Crystal; Space group; System; Functional; Result
C3GeSn4; No. 160; -; rVV10; enthalpy of formation 0.75 eV/atom
HfO8SiZr2; No. 121; using the HfTiZr2O8 cell parameters; DFT-PBEsol; "average nearest-neighbor distance ⟨dNN⟩ 1.902 angstrom; average Si-site bond length (4 nearest neighbors) 1.689 angstrom"